Crystal; Symmetry; System; expt.; Functional; Work function Φ [eV]
NiSi; Pmmn; (010) surface, 8.1 Å film; NiSi (Pnma): work function 4.7 eV; DFT (LDA); 5.1
cobalt metal; -; thin film exposing the (0001) face, approx. thickness 14 Å, Fe instead of the outermost Co; -; vdW-DF-C09; 4.9
lead(II) selenide; -; thin film exposing the (110) face, approx. thickness 15 Å, Ge instead of the outermost Pb; -; DFT-PBE; 4.9
breithauptite (nickel monoantimonide); P63/mmc; (10-10) surface plane, film thickness 6.8 Å; -; DFT-PBEsol; 4.7